Simulation summary

the gas-phase ligand exchange SiF4 + AlCl3 → SiClF3 + AlCl2F by r2SCAN-D4//ωB97X-D3(BJ) (remark: not checked against measurements; the saddle lies below the separated products) -> enthalpy barrier at 298 K with respect to the free reactants on the singlet potential energy surface 16.1 kJ mol⁻¹
silylation channel of the gas-phase Zn(C₂H₅)₂ + SiH₄ reaction leading to Zn(C₂H₅)(SiH₃) + C₂H₆ by ωB97M-V//ωB97X-D3(BJ) (remark: not checked against measurements) -> enthalpy barrier at 298 K with respect to the free reactants on the singlet potential energy surface 172.5 kJ mol⁻¹
gas-phase reaction TiCl4 + SiH4 → TiHCl3 + SiH3Cl by PBE0-D3(BJ) (remark: not checked against measurements) -> one-step activation enthalpy at 298 K relative to the separated reactants 114.7 kJ mol⁻¹, activation entropy ΔS‡ at 298 K and 1 bar, elementary step, referenced to the isolated reactants -115 J/(mol K)
gas-phase oxidative addition Ru(C2H5)Cp(CO) + SiH4 → RuH(C2H5)(SiH3)Cp(CO) by PBE0-D3(BJ)//ωB97X-D3(BJ) (remark: the same calculation in ωB97M-V missed its lab check on activation energies; part of the path wasn't followed, so the barrier may be higher) -> enthalpy barrier at 298 K with respect to the free reactants on the singlet potential energy surface 48.3 kJ mol⁻¹
gas-phase reaction CoCp(chd) + H2 → CoH(chd) + CpH, chd: 1,3-cyclohexadiene by PBE0-D3(BJ) (remark: not checked against measurements; the products need a change of spin; oxidative addition wasn't searched) -> one-step activation enthalpy at 298 K relative to the separated reactants 192.1 kJ mol⁻¹, activation entropy ΔS‡ at 298 K and 1 bar, elementary step, referenced to the isolated reactants -117 J/(mol K)
gas-phase reaction MoO2Cl2 + H2 → MoO2HCl + HCl by r2SCAN-D4//PBE0-D3(BJ) (remark: not checked against measurements) -> one-step activation enthalpy at 298 K relative to the separated reactants 144.2 kJ mol⁻¹
gas-phase reaction AlMe2Et → AlHMe2 + C2H4 by CCSD(T)//PBE0-D3(BJ) (remark: the same calculation in ωB97M-V missed its lab check) -> ΔH‡_298K for a single step 131.8 kJ mol⁻¹
gas-phase reaction AlH2(NHMe) → AlH + MeNH2 by ωB97M(2)//PBE0-D3(BJ) (remark: not checked against measurements; the program warned about an electronic state) -> ΔH‡_298K for a single step 289.8 kJ mol⁻¹
gas-phase reaction Al(C2H5)2(dmap) → AlH(C2H5)(dmap) + C2H4, dmap: 1-dimethylamino-2-propoxide by CCSD(T)//PBE0-D3(BJ) (remark: the same calculation in ωB97M-V missed its lab check on main-group barriers) -> activation enthalpy ΔH‡ at 298 K, one step 208.3 kJ mol⁻¹
gas-phase reaction MoO2Br2 + Si(CH3)(OSiH3)3 → MoO(OSi(OSiH3)3)(CH3)Br2, second reactant: a molecular model of a methyl; surface modeled: a low-k organosilicate by PW6B95-D3(BJ)//ωB97X-D3(BJ) (ωB97X-V for some structures) (remark: not checked against measurements; another of the model's groups binds in the highest saddle, which may lie too low) -> enthalpy barrier at 298 K with respect to the free reactants on the singlet potential energy surface 116.2 kJ mol⁻¹
the gas-phase ligand exchange Si(CH3)3(N(CH3)2) + BH3 → SiH(CH3)3 + BH2N(CH3)2 by PBE0-D3(BJ)//ωB97X-D3(BJ) (remark: not checked against measurements) -> enthalpy barrier at 298 K with respect to the free reactants on the singlet potential energy surface -50.3 kJ mol⁻¹
the gas-phase reaction HCOOH → H2O + CO by CCSD(T)//PBE0-D3(BJ) (remark: the same calculation in ωB97M-V missed its lab check on main-group barriers) -> activation enthalpy ΔH‡ at 298 K, one step 279.4 kJ mol⁻¹
bimolecular oxidative-addition reaction between Ru(CH₂CHCHCH₂)(CO)₂(g) and HCl(g) producing RuH(CH₂CHCHCH₂)Cl(CO)₂(g) by ωB97M-V//ωB97X-D3(BJ) (remark: this method missed its lab check on activation energies; part of the path wasn't followed, so the barrier may be higher) -> enthalpy barrier at 298 K with respect to the free reactants on the singlet potential energy surface -23.9 kJ mol⁻¹
gas-phase abstraction Ru(dmpd)2 + OH → Ru(CH3C(CH2)CHC(CH2)CH2)(dmpd) + H2O, dmpd: 2,4-dimethylpentadienyl by PW6B95-D3(BJ)//ωB97X-D3(BJ) (remark: the same calculation in ωB97M-V missed its lab check on activation energies) -> enthalpy barrier at 298 K with respect to the free reactants on the doublet potential energy surface -14.8 kJ mol⁻¹
gas-phase reaction SnH3(NiPr2) → SnH2 + HNiPr2 by ωB97M(2)//PBE0-D3(BJ) (remark: not checked against measurements) -> ΔH‡_298K for a single step 183.6 kJ mol⁻¹
gas-phase reaction AlH2(iPr) → AlH + C3H8 by CCSD(T)//PBE0-D3(BJ) (remark: not checked against measurements) -> ΔH‡_298K for a single step 231.6 kJ mol⁻¹
the gas-phase reaction PCl3 + H2O → PCl2(OH) + HCl by CCSD(T)//PBE0-D3(BJ) (remark: not checked against measurements; the barrier from the reactants' complex may be much higher) -> one-step activation enthalpy at 298 K relative to the separated reactants 187.2 kJ mol⁻¹
gas-phase reaction MoO2(acac)2 → MoO2(CH3C(O)CHC(CH2)O) + Hacac, Hacac: acetylacetone (enol), acac: acetylacetonate by r2SCAN-D4//PBE0-D3(BJ) (remark: the same calculation in ωB97M-V missed its lab check on main-group barriers; the saddle lies below the separated products) -> activation enthalpy ΔH‡ at 298 K, one step 157.9 kJ mol⁻¹
gas-phase reaction AsH2(iPr) → AsH3 + propene by ωB97M(2)//PBE0-D3(BJ) (remark: not checked against measurements) -> ΔH‡_298K for a single step 268.6 kJ mol⁻¹
the gas-phase reaction SiH3(OtBu) → SiH2 + tBuOH by ωB97M(2)//PBE0-D3(BJ) (remark: not checked against measurements) -> ΔH‡_298K for a single step 316.8 kJ mol⁻¹
gas-phase reaction Bi(OMe)3 + NH3 → Bi(NH2)(OMe)2 + MeOH by ωB97M(2)//PBE0-D3(BJ) (remark: not checked against measurements; the barrier from the reactants' complex may be much higher) -> one-step activation enthalpy at 298 K relative to the separated reactants 39.4 kJ mol⁻¹
gas-phase addition of H₂ to MoO₂F₂ to form Mo(OH)₂F₂ by PBE0-D3(BJ)//ωB97X-D3(BJ) (remark: not checked against measurements) -> enthalpy barrier at 298 K with respect to the free reactants on the singlet potential energy surface 185.1 kJ mol⁻¹
protonolysis reaction Al(CH₃)₃(g) + HI(g) → Al(CH₃)₂I(g) + CH₄(g) by PW6B95-D3(BJ)//ωB97X-D3(BJ) (remark: the same calculation in ωB97M-V missed its lab check on activation energies) -> enthalpy barrier at 298 K with respect to the free reactants on the singlet potential energy surface -3.6 kJ mol⁻¹
gas-phase protolysis MoH2Cp2 + HCl → MoH2CpCl + CpH by r2SCAN-D4//ωB97X-D3(BJ) (remark: the same calculation in ωB97M-V missed its lab check on activation energies; the saddle lies below the separated products) -> enthalpy barrier at 298 K with respect to the free reactants on the singlet potential energy surface 95.5 kJ mol⁻¹